{"compound": "adsorbed oxygen on a single-layer Rh skin on Pt(111)", "method": "the mean of r2SCAN and BEEF-vdW", "adsorption energy E_ads of O at 1/4 monolayer [eV]": -2.51, "E_ads(O) from 1/4 to 1/2 ML [eV]": -1.99, "ΔE_ads(O, 1/2 → 1 ML) [eV]": -1.48, "work function shift at 1/4 ML coverage [eV]": 0.36, "vertical vibrational frequency of oxygen at a coverage of 1/4 monolayer [1/cm]": 430, "E(swapped) − E(unswapped) for the top two layers under oxygen [eV atom⁻¹]": 0.31}
{"compound": "Sb dopant occupying Si site 1 in layer 4 of an amorphous Ti0.33(Si,Ge)0.67 contact to Si0.5Ge0.5 (1 Ge and 3 Si nearest neighbors, sample 4)", "method": "PET-MAD (a learned potential, unrelaxed)", "E_seg relative to the bulk [eV]": -0.0116}
{"compound": "C migration along Ge–O–Si⁴⁺ (Ge replacing Si³⁺) at the Si(110)/SiO2 interface under -0.1% strain (model A, across bridge 7, Si–O–Si angle 134°)", "method": "PET-MAD (a learned potential)", "energy of formation relative to the atom in the silicon crystal [eV]": 3.32, "ΔE of the hop [eV]": 0.540}
{"compound": "chemisorbed oxygen on Zr(0001) with -1.3% lattice strain", "method": "the mean of r2SCAN and BEEF-vdW", "adsorption energy E_ads of O at 1/4 monolayer [eV]": -5.96, "E_ads(O) from 1/4 to 1/2 ML [eV]": -5.79, "ΔE_ads(O, 1/2 → 1 ML) [eV]": -5.13, "E(swapped) − E(unswapped) for the top two layers under oxygen [eV atom⁻¹]": 0.00}
{"compound": "O_ads on Ir/Ru(0001) capped with one monolayer of Pt (strain = +3.5%)", "method": "the mean of r2SCAN and BEEF-vdW", "adsorption energy E_ads of O at 1/4 monolayer [eV]": -0.76, "E_ads(O) from 1/4 to 1/2 ML [eV]": -0.4, "ΔE_ads(O, 1/2 → 1 ML) [eV]": 0.655, "vertical vibrational frequency of oxygen at a coverage of 1/4 monolayer [1/cm]": 435, "E(swapped) − E(unswapped) for the top two layers under oxygen [eV atom⁻¹]": 0.013}
{"compound": "Ga dopant occupying Si site 1 in layer 4 of an amorphous Ti0.50(Si,Ge)0.50 contact to Si0.5Ge0.5 (2 Ge and 2 Si nearest neighbors, sample 17)", "method": "r2SCAN (VASP, relaxed, k points: 4)", "E_seg relative to the bulk [eV]": -0.29, "electron Schottky barrier shift ΔφBn [eV]": 0.748, "change in volume relative to the undoped structure [Å^3]": -0.166}
{"compound": "sample 3 of the contact of amorphous Ti0.33Si0.67 on silicon with Si replaced by Se at plane 2, site 1 (4 Si neighbours)", "method": "a tunnelling model on r2SCAN (our DFT code, unrelaxed)", "log10 of the specific contact resistance in Ω cm²": -9.47}
{"compound": "the insertion of C(OH)(NH2) into H3Si-PH2", "method": "OrbMol (a learned potential, on PBE0 structures)", "complex binding energy [kJ mol⁻¹]": 17.48, "energy of the insertion transition state relative to the free reactants [kJ mol⁻¹]": 50.42, "ΔEr [kJ mol⁻¹]": -89.44}
{"compound": "insertion Al(NH2) + H3Si–NH2 → H3Si–Al(NH2)–NH2", "method": "ωB97M-V (PySCF, def2-TZVPD)", "complex binding energy [kJ mol⁻¹]": 22.44, "energy of the insertion transition state relative to the free reactants [kJ mol⁻¹]": 50.90, "ΔEr [kJ mol⁻¹]": -125.61}
{"compound": "Cu Σ5(210) GB + 2 O_i (sites 1, 2) in a ×2 cell", "method": "PET-MAD (a learned potential, grain ang: 16, relaxed ang: 12)", "grain boundary segregation energy per defect [eV]": -0.999, "grain boundary energy per unit area [J m⁻²]": -0.14, "excess volume [Å]": 0.835}
{"compound": "Ru (10-11) GB with interstitial C (site 1) and two Ru vacancies (loose and tight sites)", "method": "PET-MAD (a learned potential)", "grain boundary segregation energy per defect [eV]": -1.71, "grain boundary energy per unit area [J m⁻²]": -0.364, "excess volume [Å]": 0.437}
{"compound": "a Σ13(134) grain boundary in Ir with H in hole 2 and S for its roomy atom and Si for its tight atom", "method": "PET-MAD (a learned potential)", "grain boundary segregation energy per defect [eV]": -0.993, "grain boundary energy per unit area [J m⁻²]": 0.426, "excess volume [Å]": 1.06}